Simulation summary

Q: What does r2SCAN + harmonic transition-state theory give for an extra F atom in amorphous TiN (mean over cells, no tunneling) (remark: not checked against measurements; a cell of the glass isn't fully settled; a most stable site has a host atom moved to another place, and a lower one may have been missed; for H in metallic glasses such barriers are mostly above the measured ones; a learned potential made the glass; may be off by several orders of magnitude)?
A: The log10 of the diffusivity in m²/s (25 °C) is -56.3, the log10 of the diffusivity in m²/s (100 °C) is -46.3 and the log10 of the diffusivity in m²/s (400 °C) is -28.8.